Calculated properties

Si vacancy with added 2 H near the interface of pseudomorphic Si0.75Ge0.25 on Si(001), distance from interface 1 into the Si: 3.4 Å by r2SCAN (remark: one site in one model; one charge is only metastable; the same calculation in HSE06 missed its lab check) -> trap energy E$_T$ − E$_V$ for the +1/0 transition, with respect to the Si$_{0.75}$Ge$_{0.25}$ valence band -0.33 eV, trap energy E$_T$ − E$_V$ for the -1/-2 transition, with respect to the Si$_{0.75}$Ge$_{0.25}$ valence band 0.76 eV
a Si vacancy near the interface of nitrided SiO2 on Si0.75Ge0.25(110) strained to Si, 8.5 Å into the Si0.75Ge0.25 from interface 1, at a site bonded to 3 Ge + 1 Si by HSE06 (remark: one site in one model; this method missed its lab check) -> trap energy E$_T$ − E$_V$ for the 0/-1 transition, with respect to the Si$_{0.75}$Ge$_{0.25}$ valence band 0.53 eV, (0/-1) charge transition level below the CBM of Si$_{0.75}$Ge$_{0.25}$ 0.37 eV, (0/-1) charge transition level above the a-SiO$_2$ VBM 4.29 eV, trap depth below the conduction band of amorphous SiO$_2$, 0/-1 transition 3.18 eV, trap energy E$_T$ − E$_V$ for the -1/-2 transition, with respect to the Si$_{0.75}$Ge$_{0.25}$ valence band 0.80 eV, (-1/-2) charge transition level below the CBM of Si$_{0.75}$Ge$_{0.25}$ 0.09 eV
interstitial hydrogen near the interface of a HfO$_2$/SiO$_2$ stack on Si$_{0.75}$Ge$_{0.25}$(001) strained to the Si lattice, 0.1 Å into the Si0.75Ge0.25 from interface 1, the upper (001) face of Si0.75Ge0.25 against SiO2, bonded to 1 Ge + 1 Si at charge +1, bonded to 1 Si at charge -1 by HISS (remark: one site in one model; the same calculation in HSE06 missed its lab check) -> trap energy E$_T$ − E$_V$ for the +1/0 transition, with respect to the Si$_{0.75}$Ge$_{0.25}$ valence band 0.60 eV, trap energy E$_T$ − E$_V$ for the 0/-1 transition, with respect to the Si$_{0.75}$Ge$_{0.25}$ valence band 1.01 eV